{"formula": "single Al adatom at a close-packed step of Ni(100)", "xc": "transition-state theory on r²SCAN+rVV10 with RPBE's prefactor", "remark": "this method missed its lab check on barriers", "jump rate per path over the step edge to the lower terrace at 25 °C [s⁻¹]": 0.00014, "jump rate per path over the step edge to the lower terrace at 100 °C [s⁻¹]": 0.31, "jump rate per path over the step edge to the lower terrace at 250 °C [s⁻¹]": 2200, "jump rate per path over the step edge to the lower terrace at 400 °C [s⁻¹]": 290000}
{"formula": "a single Ti adatom at a B step (with a triangular microfacet) of Ag(111)", "xc": "transition-state theory on r²SCAN+rVV10", "remark": "this method missed its lab check on barriers; the adatom is metastable, as it's lower once it enters or rearranges the surface", "jump rate per path over the step edge to the lower terrace at 25 °C [s⁻¹]": 250, "jump rate per path over the step edge to the lower terrace at 100 °C [s⁻¹]": 24000, "jump rate per path over the step edge to the lower terrace at 250 °C [s⁻¹]": 4.5e+06, "jump rate per path over the step edge to the lower terrace at 400 °C [s⁻¹]": 8.1e+07}
{"formula": "isolated Pd(ads) at step B (triangular microfacet) of Al(111)", "xc": "transition-state theory on r²SCAN+rVV10", "remark": "this method missed its lab check on barriers; the adatom is metastable, as it's lower once it enters or rearranges the surface", "jump rate per path over the step edge to the lower terrace at 25 °C [s⁻¹]": 28, "jump rate per path over the step edge to the lower terrace at 100 °C [s⁻¹]": 4400, "jump rate per path over the step edge to the lower terrace at 250 °C [s⁻¹]": 1.4e+06, "jump rate per path over the step edge to the lower terrace at 400 °C [s⁻¹]": 3.5e+07}
{"formula": "a single Mg adatom at a close-packed step of Au(100)", "xc": "transition-state theory on r²SCAN+rVV10", "remark": "this method missed its lab check on barriers", "jump rate per path over the step edge to the lower terrace at 25 °C [s⁻¹]": 0.0026, "jump rate per path over the step edge to the lower terrace at 100 °C [s⁻¹]": 3.3, "jump rate per path over the step edge to the lower terrace at 250 °C [s⁻¹]": 11000, "jump rate per path over the step edge to the lower terrace at 400 °C [s⁻¹]": 1e+06}